First-principles data

Within ωB97M-V//PBE0-D3(BJ), the gas-phase reaction Cr(CO)5(NH3) → Cr(CO)5 + NH3 (remark: this method missed its lab check) is found to have a reaction free energy at 500 K and 1 bar of 42 kJ/mol and a reaction free energy at 700 K and 1 bar of 13 kJ/mol.